[HSE06+D3(BJ)] C6H7NO3 (P21/m), under 6 GPa: calculated band gap = 3.7 eV